{"formula": "BeTe(100) slab", "sg": "P42/mnm", "xc": "r2SCAN meta-GGA", "surface formation energy [J/m^2]": 0.27}
{"formula": "LaTi(BO3)2", "sg": "P-1", "xc": "r2SCAN+U", "mass per unit volume [g/cc]": 4.39, "formation energy with respect to competing phases [meV/atom]": 16}
{"formula": "AgGaSi2As4", "sg": "I-4", "xc": "HSE06 with spin-orbit coupling", "calculated band gap [eV]": 0.82}
{"formula": "TiV3O8", "sg": "P1", "xc": "r2SCAN+U", "modulus of elasticity in shear [GPa]": 62, "Young's modulus [GPa]": 166}